Simulation summary

the gas-phase dissociative electron attachment e⁻ + FeI2(CO) → FeI(CO) + I⁻; ωB97M-V//ωB97X-D3(BJ) (remark: not checked against measurements); thermochemical threshold energy at 0 K -0.68 eV
gas-phase reaction e + AlH2(NH3) → AlH(NH3) + H⁺ + 2e; PBE0-D3(BJ)//ωB97X-D3(BJ) (remark: not checked against measurements); thermochemical threshold energy at 0 K 16.17 eV
the gas-phase dissociative ionization e⁻ + TiCl2(NMe2)2 → TiCl(NMe2)2⁺ + Cl + 2 e⁻; r²SCAN-D4//ωB97X-D3(BJ) (remark: not checked against measurements); thermochemical threshold energy at 0 K 11.03 eV
gas-phase DI channel e⁻ + HfCl3Br → 2e⁻ + HfCl2Br⁺ + Cl; PBE0-D3(BJ)//ωB97X-D3(BJ) (remark: not checked against measurements); thermochemical threshold energy at 0 K 12.86 eV
gas-phase ion-pair formation e⁻ + GaH2(OSiMe3) → GaH(OSiMe3)⁺ (rearranged) + H⁻ + e⁻; r²SCAN-D4//ωB97X-D3(BJ) (remark: not checked against measurements); thermochemical threshold energy at 0 K 9.36 eV
gas-phase dissociative electron attachment e⁻ + Rh(C5Me5)(CO)2 → Rh(CO)2⁻ + C5Me5; PBE0-D3(BJ)//ωB97X-D3(BJ) (remark: not checked against measurements); thermochemical threshold energy at 0 K 1.58 eV
the gas-phase ion-pair formation e⁻ + PH2(OH) → PH(OH)⁺ + H⁻ + e⁻; r²SCAN-D4//ωB97X-D3(BJ) (remark: not checked against measurements); thermochemical threshold energy at 0 K 10.96 eV
gas-phase reaction e + HNC → NH + C⁺ + 2e, parent molecule: hydrogen isocyanide; CCSD(T)//ωB97X-D3(BJ); thermochemical threshold energy at 0 K 20.18 eV
gas-phase ion-pair formation e⁻ + SiCpF3 → SiF3⁻ + Cp⁺ + e⁻; r²SCAN-D4//ωB97X-D3(BJ) (remark: not checked against measurements); thermochemical threshold energy at 0 K 9.26 eV
dissociative electron attachment to gas-phase Zr(O)H yielding ZrH⁻ + O; CCSD(T)//ωB97X-D3(BJ) (remark: not checked against measurements; some of this molecule's thresholds have a large triples correction); thermochemical threshold energy at 0 K 7.23 eV
electron-attachment-induced NO loss from gas-phase Mo(CO)(NO) giving Mo(CO)⁻; r²SCAN-D4//ωB97X-D3(BJ) (remark: not checked against measurements; a ground state's spin is unsure); thermochemical threshold energy at 0 K 2.50 eV
InCl2 + rearranged NC4H8⁺ + 2e⁻ channel in the electron ionization of gas-phase InCl2(NC4H8), ligand: pyrrolidino; PBE0-D3(BJ)//ωB97X-D3(BJ) (remark: not checked against measurements); thermochemical threshold energy at 0 K 7.44 eV